{"compound": "Rh₈Fe₂TaZrMg₄", "space_group": "I4/mmm", "method": "r²SCAN", "maximum local spin moment [Bohr magnetons]": 3.464}
{"compound": "MgNb₂", "space_group": "I4/mmm", "method": "PET-OMAD-S (machine-learned potential)", "remark": "without LO-TO splitting", "maximum zone-center phonon frequency (no LO-TO splitting) [cm⁻¹]": 280}
{"compound": "HfY₂N₂S₂", "space_group": "I4/mmm", "method": "r²SCAN", "theoretical smallest direct gap [eV]": 1.051}
{"compound": "AlRbP", "space_group": "C2/m", "system": "under uniaxial strain of +1.6% in the [010] direction", "method": "HSE06", "theoretical E_g [eV]": 1.14}
{"compound": "MnTiTe₄", "space_group": "C2/m", "system": "external pressure of 8 GPa", "method": "HSE06", "theoretical E_g [eV]": 0.00}
{"compound": "RhTa", "space_group": "P2₁/m", "method": "r²SCAN", "ρ [g/cm³]": 14.91, "average nearest-neighbour interatomic distance [Å]": 2.605, "length of lattice vector a [Å]": 2.831, "b-axis lattice constant [Å]": 4.582, "unit-cell edge length c [Å]": 4.911, "β angle of the conventional unit cell [deg]": 97.03}
{"compound": "TaMoCo10", "space_group": "R-3", "method": "EAM (force field)", "mean atomic volume [Å³/atom]": 12.0}
{"compound": "LuYN₂", "space_group": "P-3m1", "system": "external pressure of 8 GPa", "method": "PBEsol", "mean atomic volume [Å³/atom]": 13.1}
{"compound": "Al₄AuNiSr₂", "space_group": "Amm2", "system": "(001) biaxial strain, ε = -3%", "method": "LDA", "DOS within ~0.2 eV of E_F [states/eV per atom]": 0.479}
{"compound": "Ti5Ta", "space_group": "P-62m", "system": "+2.4% uniaxial strain along [0001], other dimensions held", "method": "r²SCAN", "theoretical E_g [eV]": 0.00}
{"compound": "YCa₂S₃", "space_group": "P-3m1", "method": "HSE06", "mean atomic volume [Å³/atom]": 22.1}
{"compound": "Ga₆PtNi₃La", "space_group": "Amm2", "method": "PBEsol", "mean atomic volume [Å³/atom]": 15.3}
{"compound": "COSe", "space_group": "R3m", "system": "on the lattice of COS", "method": "DSH", "theoretical smallest direct gap [eV]": 7.186}
{"compound": "CuPt₉Cr₂", "space_group": "I4/mmm", "system": "I4/mmm ordered phase, 67% dissimilar pairs", "method": "vdW-DF2", "remark": "doubtful: it includes the strain energy of another functional's geometry", "ΔE relative to the P4/mmm configuration [meV atom⁻¹]": 2.546}
{"compound": "ordered In₀.₆Ga₀.₄P", "space_group": "I-4m2", "method": "MACE-MPA-0 (machine-learned potential)", "bulk elastic modulus [GPa]": 73}
{"compound": "MoO₃-II", "space_group": "P2₁/m", "system": "(001) biaxial strain, ε = -1.5%", "method": "rev-vdW-DF2", "photon energy at which the absorption coefficient reaches 10 μm⁻¹ [eV]": 2.950, "spectral reflectance at 589 nm [%]": 23.96, "589 nm refractive index": 2.917, "extinction coefficient k at 589 nm": 0.000, "193 nm refractive index": 1.717, "extinction coefficient k at 193 nm": 1.050, "expt.": "unstrained MoO3 (Pnma): refractive index 2.3"}
{"compound": "RhRuMnGe", "space_group": "F-43m", "system": "(001) biaxial strain, ε = -3%", "method": "PBEsol", "ρ [g/cm³]": 10.63, "average nearest-neighbour interatomic distance [Å]": 2.565, "d_min(Ru–first shell) [Å]": 2.565, "longest center-to-vertex distance in the Ru coordination polyhedron [Å]": 2.565, "(001) out-of-plane strain [%]": 3.906}
{"compound": "chalcopyrite CdSiAs₂", "system": "-2.25% biaxial strain in (100), no Poisson relaxation", "method": "PBEsol", "hole effective mass (harmonic mean over directions) [m_0]": 0.135, "energy difference ΔE with respect to the unstrained lattice [meV atom⁻¹]": 12.27, "mean in-plane stress σ_∥ (positive = tensile) [GPa]": -3.706}
{"compound": "Pb₃S₂Te", "space_group": "Immm", "method": "r2SCAN-L", "hole effective mass (harmonic mean over directions) [m_0]": 0.148}
{"compound": "B5P2AsSb2", "space_group": "Imm2", "method": "PET-OMAD-S (machine-learned potential)", "ΔE_f [eV/atom]": 0.06}
{"compound": "SrLi₂GeSe₄", "space_group": "I-42m", "system": "external pressure of 1 GPa", "method": "GAM", "photon energy at which the absorption coefficient reaches 10 μm⁻¹ [eV]": 3.022, "spectral reflectance at 589 nm [%]": 21.96, "589 nm refractive index": 2.764, "extinction coefficient k at 589 nm": 0.011, "193 nm refractive index": 1.991, "extinction coefficient k at 193 nm": 1.992}
{"compound": "Cu4Zn2SiGeO4Te4", "space_group": "Amm2", "method": "HSE06", "theoretical E_g [eV]": 0.00}
{"compound": "InAl5P6", "space_group": "C222", "system": "-1.5% biaxial strain in the (001) plane", "method": "PET-MAD-S 1.6+D3(BJ) (machine-learned potential)", "mean atomic volume [Å³/atom]": 20.7}
{"compound": "InCu₂BTe₄", "space_group": "I-4", "method": "SevenNet-0 (machine-learned potential)", "remark": "without LO-TO splitting", "maximum zone-center phonon frequency (no LO-TO splitting) [cm⁻¹]": 466}
{"compound": "Mn7Al2", "space_group": "P-3m1", "method": "PET-OMat-S (machine-learned potential)", "mean atomic volume [Å³/atom]": 11.6}
{"compound": "SnSrF₆", "space_group": "R-3", "method": "r²SCAN", "remark": "doubtful", "hole effective mass (harmonic mean over directions) [m_0]": 6.155}
{"compound": "IrNi3Ge2", "space_group": "P3m1", "method": "optPBE-vdW", "remark": "doubtful: it includes the strain energy of another functional's geometry", "ΔE_f [eV/atom]": -0.15}
{"compound": "MgGeN2", "space_group": "R-3m", "system": "+0.5% uniaxial strain along [1-100]", "method": "r2SCAN+D3(BJ)", "mean atomic volume [Å³/atom]": 9.3}
{"compound": "In₃Fe₂", "space_group": "P-3m1", "system": "(0001) biaxial strain, ε = +1%", "method": "r²SCAN", "magnetization M [Bohr magnetons per atom]": 0.99}
{"compound": "PbN3Br", "space_group": "P21/m", "system": "on the lattice of PbN3Cl", "method": "PBEsol", "theoretical smallest direct gap [eV]": 2.773}
{"compound": "LaCaSe₂", "space_group": "P4/mmm", "method": "HSE06", "bulk elastic modulus [GPa]": 63}
{"compound": "Cu₂Ni₅", "space_group": "Immm", "method": "r²SCAN", "mean atomic volume [Å³/atom]": 10.8}